First-principles data

| Formula | Symmetry | Case | Method | Result |
|---|---|---|---|---|
| ZnBeSiO4 | R3 | start: r²SCAN | G0W0@r2SCAN | least direct gap by G0W0 from r2SCAN 7.47 eV; excess of the least direct gap over the band gap by G0W0 from r2SCAN 0.03 eV |
| VAgF$_6$ | R$\bar{3}$ | - | DFT-r2SCAN | magnetic moment 0.0 μB per atom |
| BiY$_3$O$_3$ | C2/m | - | HSE06 with spin-orbit coupling | excess of the least direct gap over the band gap by HSE06 with spin-orbit coupling 0.46 eV; narrowing of HSE06's band gap by spin-orbit coupling 0.01 eV |
| SrTe$_2$O$_7$ | Imma | - | DFT-HSE06 | calculated band gap 2.8 eV |
| BaRb$_2$Si$_2$Te$_2$O$_{12}$ | R$\bar{3}$ | - | r2SCAN+rVV10 | shear modulus 52 GPa; Young's modulus 132 GPa |
| BeNa$_2$SiSe$_4$ | I$\bar{4}$2m | - | DFT-r2SCAN | formation energy -0.9 eV per atom |
| Ga$_3$BO$_6$ | Pnma | (120)-oriented surface | DFT-r2SCAN | surface energy 1.5 J/m² |
| In$_7$Te$_8$Cl$_5$ | P1 | - | r2SCAN+rVV10 | density 4.96 g/cm³; energy above competing phases 90 meV/atom; cohesive energy 2.93 eV/atom |
| Fe2Co3Pd5 | P4/mmm | - | DFT-r2SCAN | magnetic moment 1.3 μB per atom |
| Mg$_{46}$N$_{31}$H$_3$ | P1 | - | r2SCANh | formation energy -0.8 eV per atom |
| V$_2$AlO$_4$ | Fd$\bar{3}$m | - | DFT-r2SCAN | bulk modulus 216 GPa |
| UZnO$_4$ | Cmmm | - | DFT-r2SCAN | calculated band gap 2.0 eV |
| GaAuO$_2$ | I$\bar{4}$m2 | - | DFT-r2SCAN | density 8.46 g/cm³; energy above competing phases 123 meV/atom; cohesive energy 4.20 eV/atom |
| GaCdPtMg | P$\bar{3}$m1 | - | DFT-r2SCAN | volume 18 Å³ per atom |
| CaYPd6 | Fm-3m | interstitial B | DFT-r2SCAN | binding energy of one added B atom 2.12 eV; volume that one added B atom takes up 5.4 Å³; change of the cell's net moment with one B atom added 0.00 μB |
| W$_7$Ni$_3$O$_{20}$ | Cmmm | - | a learned potential, on a structure that the potential relaxed and DFT didn't | volume by a learned potential, on a structure that it relaxed and DFT didn't 10.65 Å³ per atom; formation energy by a learned potential, on a structure that it relaxed and DFT didn't -1.954 eV per atom; energy above rivals by a learned potential, on a structure that it relaxed and DFT didn't 50 meV per atom |